| crystal | case | functional | remark | result |
|---|---|---|---|---|
| H-passivated Si(111) surface with one H bonded to each top-layer Si | band of the antisymmetric C-H stretch of CH3 bonded to Si (6 modes per cell) at the reacting site after the step Si-H* + SiMe3(NMe2) → Si-SiMe3* + HNMe2, slab model with a cell area of 1.2 nm² | GGA-PBEsol | the product may have lower forms | d<sub>avg</sub> of the bonds involved in the stretching mode 1.103 Å |
| α-cristobalite SiO2(101) with 4.9 single silanols per nm² | band of the O-H stretch of hydrogen-bonded OH bonded to Si (the lower in wavenumber of 2 such; one mode per cell) at the reacting site after the step O-H* + SiPh(OMe)3 → O-SiPh(OMe)2* + MeOH, 1.6 nm² cell | r2SCAN+rVV10 | the product may have lower forms | d<sub>avg</sub> of the bonds involved in the stretching mode 0.982 Å; longitudinal interatomic force constant (Cartesian IFC) of the bond 39.6 eV/Å²; hydrogen-to-oxygen distance in the hydrogen bond 1.71 Å |